First-principles data

Task: estimate the LAK on r²SCAN geometries result for an In atom (bonded to 5 O at 2.06 to 2.18 Å) in amorphous multicomponent oxide with In, Ga and Zn cations in a mole ratio of 3:1:1 (defect-free quenched configuration #6) (remark: such values missed their lab check, which had only other elements; a learned potential made the glass).
Answer: ¹¹⁵In quadrupolar coupling constant C_Q 108 MHz